{"compound": "monoclinic O2Zr", "system": "chlorine incorporated on the oxygen sublattice adjacent to calcium incorporated on the zirconium sublattice, charge -2, spin 1/2, on the O site with 3 Zr at a mean 2.09 Å, about C1 symmetry, nucleus: Zr with 7 O at 2.07 to 2.29 Å, 3.11 Å from the atom with the most spin", "method": "r2SCAN on HSE06 geometries", "remark": "not checked against measurements", "quadrupole interaction constant eQV_zz/h for zirconium-91 [MHz]": 11.2}